Computed values

A two-dimensional structure of WSSe (bilayer, 180° twist, Se on top of S) was studied in PBE+D3(BJ) (remark: doubtful), where its ionization energy equals 5.8 eV.
Within DFT-PBE, a two-dimensional structure of GeSb$_{2}$Te$_{4}$ (bilayer, 180° twist, Te on top of Sb) (remark: doubtful) is found to have an ionization energy of 4.2 eV.
A two-dimensional structure of ordered GaSe$_{0.5}$S$_{0.5}$ was studied in DFT (LDA) (remark: doubtful), where its ionization energy equals 5.9 eV.
A two-dimensional structure of Sb$_{2}$SeTe$_{2}$ (bilayer, parallel stacking, Te over Sb) was studied in r2SCAN+D3(BJ) (remark: doubtful), where its ionization energy equals 5.4 eV.
A two-dimensional structure of BiSbSe$_{2}$Te was studied in DFT-HSE06 (remark: doubtful), where its ionization energy equals 6.0 eV.
A two-dimensional structure of WTe$_{2}$ (two monolayers stacked with a 180° twist, tellurium over hollow sites) was studied in r2SCAN+rVV10, where its ionization energy equals 4.9 eV.
A two-dimensional structure of GaSe (two monolayers stacked with a 180° twist, selenium over hollow sites) was studied in r2SCAN+D3(BJ), where its ionization energy equals 5.7 eV.
A two-dimensional structure of GaS (bilayer, parallel stacking, S over Ga) was studied in HSE06@PBE, where its ionization energy equals 6.5 eV.
A two-dimensional structure of MoSe$_{2}$ (bilayer, parallel stacking, Se over Mo) was studied in HSE06@PBE (remark: doubtful), where its ionization energy equals 5.2 eV.
Within DFT (LDA), a sheet of WS2 (two layers, parallel, S over S) is found to have an ionization energy of 5.8 eV.
A sheet of InGaSSe (two layers, turned 180°, Se over Ga) was studied in r2SCAN+D3(BJ) (remark: doubtful), where its ionization energy equals 6.0 eV.
A two-dimensional structure of Bi$_{2}$S$_{3}$ (bilayer, 180° twist, S on top of S) was studied in PBE+D3(BJ), where its ionization energy equals 6.3 eV.
A two-dimensional structure of MoTe$_{2}$ was studied in rev-vdW-DF2, where its ionization energy equals 5.1 eV.
A two-dimensional structure of InSe (bilayer, 180° twist, Se on top of In) was studied in DFT-HSE06, where its ionization energy equals 6.1 eV.
Within DFT-r2SCAN, a two-dimensional structure of InTe (parallel-stacked bilayer with Te in the hollow position) (remark: doubtful) is found to have an ionization energy of 5.2 eV.
Within DFT-HSE06, a sheet of MoSSe (two layers, parallel, S over Mo) (remark: doubtful) is found to have an ionization energy of 4.9 eV.
Within DFT (LDA), a sheet of Bi2Se2Te (two layers, parallel, Se over Te) is found to have an ionization energy of 5.7 eV.
Within PBEsol+D3(BJ), a two-dimensional structure of InS (bilayer, 180° twist, S on top of S) is found to have an ionization energy of 6.1 eV.
Within HSE06@PBE, a two-dimensional structure of Cd$_{2}$AsI (two monolayers stacked with a 180° twist, iodine over hollow sites) (remark: doubtful) is found to have an ionization energy of 4.6 eV.
A two-dimensional structure of MnBi$_{2}$Te$_{4}$ was studied in vdW-DF-cx, where its ionization energy equals 4.7 eV.
A two-dimensional structure of CoCl$_{2}$ was studied in DFT-r2SCAN, where its ionization energy equals 6.7 eV.
Within r2SCAN+D3(BJ), a two-dimensional structure of CaCl$_{2}$ (bilayer, parallel stacking, Cl over Ca) is found to have an ionization energy of 8.4 eV.
A two-dimensional structure of ZrSSe was studied in optB88-vdW (remark: doubtful), where its ionization energy equals 6.0 eV.
Within DFT-r2SCAN, a two-dimensional structure of InScSTe$_{2}$ (180°-twisted bilayer with S directly above non-interfacial Te) (remark: doubtful) is found to have an ionization energy of 5.2 eV.
A two-dimensional structure of Ge$_{2}$SbBiSe$_{5}$ (2L, parallel orientation, Se eclipsing Se) was studied in DFT (LDA) (remark: doubtful), where its ionization energy equals 5.5 eV.
A two-dimensional structure of GaTe (bilayer, 180° twist, Te on top of Te) was studied in PBE+D3(BJ), where its ionization energy equals 5.0 eV.